Computed values

Calculations on an O vacancy near the interface of HfO2 on SiO2 on Si(001) (0.2 Å into the Si from interface 4, the lower (001) face of Si against SiO2, at a site bonded to 2 Si) with TASK (remark: one site in one model; one charge is only metastable; the same calculation in HSE06 missed its lab check) yield a Fermi energy relative to the Si VBM at which charge states 0 and -1 are equally stable of 2.62 eV, a Fermi energy relative to the Si VBM at which charge states 0 and -2 are equally stable of 1.96 eV and a Fermi energy relative to the Si VBM at which charge states -1 and -2 are equally stable of 1.30 eV.